First-principles data

Within r2SCAN, the Pb3Ni3O11(111) surface (#201) (treated as non-magnetic) is found to have an E_surf of 1.3 J/m2. the Cr2TeSe(20-21) surface (#187) was studied in r2SCAN, where its E_surf equals 0.5 J/m2.